DFT results

formula; symmetry; case; functional; remark; isotropic hyperfine interaction with the ²⁹Si nucleus [MHz]; axial component b of the ²⁹Si hyperfine tensor (A∥ = a + 2b) [MHz]
zinc-blende SiGe; -; Cr substituting for Si, an ordered alloy, charge 0, spin 1, about Td symmetry, nucleus: Si with 4 Ge at 2.40 Å, 6.79 Å from the atom with the most spin, mean of 12 alike; PBEsol on HSE06 geometries; "may be spin-contaminated; the isotropic part lacks core polarization"; -0.56; 0.06
4H-SiC; P6_3mc, #186; Sc substituting for Si next to interstitial F, 4H polytype, charge +1, spin 1/2, on the quasi-cubic site of Si, about Cs symmetry, nucleus: Si with 4 C at 1.87 to 1.89 Å, 1.87 Å from the atom with the most spin, mean of 2 alike; HSE06; the isotropic part lacks core polarization; 26.6; -0.44
Si; -; substitutional S next to interstitial F, charge 0, spin 1/2, about Cs symmetry, nucleus: Si with 1 S at 2.31 Å and 3 Si at 2.33 to 2.36 Å, with the most spin, mean of 2 alike; HSE06; "probably depends on the cell's size; sensitive to the k-mesh; the isotropic part lacks core polarization"; -7.82; -6.41
tetragonal ZrSiO4; I4_1/amd, #141; interstitial H, charge 0, spin 1/2, about C1 symmetry, nucleus: Si with 4 O at 1.60 to 1.69 Å, 3.87 Å from the atom with the most spin; r2SCAN on HSE06 geometries; "this charge is never the stable one; the isotropic part lacks core polarization"; -6.87; -0.38
beta-Si3N4; -; Si-on-N antisite next to a Si-on-N antisite, charge -1, spin 1/2, on the N site with 3 Si at a mean 1.73 Å and the N site with 3 Si at a mean 1.73 Å, about C1 symmetry, nucleus: Si with 4 N at 1.73 to 1.74 Å, 5.29 Å from the atom with the most spin; r2SCAN on HSE06 geometries; "this charge is never the stable one; the isotropic part lacks core polarization"; -33.2; -1.78
HfSiO4; I41/amd; Si on Hf's site next to Si on Hf's site, charge +1, spin 1/2, about C1 symmetry, nucleus: Si with 4 O at 1.61 to 1.70 Å, 1.7 Å from the atom with the most spin; DD-PBE0 on HSE06 geometries; the isotropic part lacks core polarization; 32.9; -1.03
α-quartz SiO2; P3221; Mg on Si's site next to Mg on Si's site, charge -1, spin 1/2, about C1 symmetry, nucleus: Si with 4 O at 1.56 to 1.64 Å, 3.88 Å from the atom with the most spin; PBEsol on HSE06 geometries; the isotropic part lacks core polarization; -4.04; -0.87
orthorhombic Si2N2O; Cmc2_1, #36; vanadium substituting for Si, charge 0, spin 1/2, about C1 symmetry, nucleus: Si with 1 O at 1.62 Å and 3 N at 1.70 to 1.73 Å, 3.01 Å from the atom with the most spin; PBEsol on HSE06 geometries; the isotropic part lacks core polarization; -14.8; -1.49